Simulation summary

We ran DFT-r2SCAN on a neutral Cu vacancy in příbramite (CuSbSe2) (Pnma) and found that its vacancy-induced change in total magnetic moment is 0.00 μB.